DFT results

When Zr on Ga's site next to interstitial O in β-Ga2O3 [C2/m] (in its lowest form at each charge) is calculated with DFT-HSE06 (remark: the pair may not be bound; the supercell may bias an open shell's anisotropy; not checked against measurements), the thermodynamic transition level ε(+2/+1) relative to the valence band maximum at a hydrostatic volumetric strain of -1.5% is 0.862 eV, the thermodynamic transition level ε(+2/+1) relative to the valence band maximum at a hydrostatic volumetric strain of +1.5% is 0.891 eV, the CTL (+2/+1) referenced to the valence band edge, -2% in-plane biaxial strain on (001) is 0.795 eV, the CTL (+2/+1) referenced to the valence band edge, +2% in-plane biaxial strain on (001) is 0.858 eV, the (+2/+1) charge transition level above the VBM at -1% strain under uniaxial stress along [100] is 0.882 eV and the (+2/+1) charge transition level above the VBM at +1% strain under uniaxial stress along [100] is 0.868 eV. When Si substituting for La adjacent to Sr substituting for La (SiLa–SrLa) in A-type La2O3 (lowest-energy configuration for each charge state) is calculated with DFT-HSE06 (remark: its two charges lie on unlike sites or axes; not checked against measurements), the thermodynamic transition level ε(0/-2) relative to the valence band maximum at a hydrostatic volumetric strain of -1.5% is 4.887 eV, the thermodynamic transition level ε(0/-2) relative to the valence band maximum at a hydrostatic volumetric strain of +1.5% is 4.771 eV, the CTL (0/-2) referenced to the valence band edge, -2% in-plane biaxial strain on (001) is 5.133 eV, the CTL (0/-2) referenced to the valence band edge, +2% in-plane biaxial strain on (001) is 4.454 eV, the thermodynamic transition level (0/-2) relative to the valence band maximum, uniaxial stress along [100] giving -1% strain, energetically preferred orientation is 4.821 eV and the thermodynamic transition level (0/-2) relative to the valence band maximum, uniaxial stress along [100] giving +1% strain, energetically preferred orientation is 4.786 eV. We ran DFT-HSE06 on B substituting for Si adjacent to Sc substituting for Si (BSi–ScSi) in 4H-SiC (lowest-energy configuration for each charge state) (remark: its two charges lie on unlike sites or axes; not checked against measurements) and found that its thermodynamic transition level ε(0/-1) relative to the valence band maximum at a hydrostatic volumetric strain of -1.5% is 0.926 eV, its thermodynamic transition level ε(0/-1) relative to the valence band maximum at a hydrostatic volumetric strain of +1.5% is 0.807 eV, its CTL (0/-1) referenced to the valence band edge, -2% in-plane biaxial strain on (001) is 1.121 eV, its CTL (0/-1) referenced to the valence band edge, +2% in-plane biaxial strain on (001) is 0.539 eV, its thermodynamic transition level (0/-1) relative to the valence band maximum, uniaxial stress along [100] giving -1% strain, energetically preferred orientation is 0.987 eV and its thermodynamic transition level (0/-1) relative to the valence band maximum, uniaxial stress along [100] giving +1% strain, energetically preferred orientation is 0.870 eV. When Al substituting for Zr adjacent to C substituting for O (AlZr–CO) in monoclinic ZrO2 (lowest-energy configuration for each charge state) is calculated with DFT-HSE06 (remark: the supercell may bias an open shell's anisotropy; not checked against measurements), the thermodynamic transition level ε(+3/+2) relative to the valence band maximum at a hydrostatic volumetric strain of -1.5% is 3.097 eV, the thermodynamic transition level ε(+3/+2) relative to the valence band maximum at a hydrostatic volumetric strain of +1.5% is 3.190 eV, the CTL (+3/+2) referenced to the valence band edge, -2% in-plane biaxial strain on (001) is 3.183 eV, the CTL (+3/+2) referenced to the valence band edge, +2% in-plane biaxial strain on (001) is 3.129 eV, the (+3/+2) charge transition level above the VBM at -1% strain under uniaxial stress along [100] is 3.178 eV and the (+3/+2) charge transition level above the VBM at +1% strain under uniaxial stress along [100] is 3.092 eV.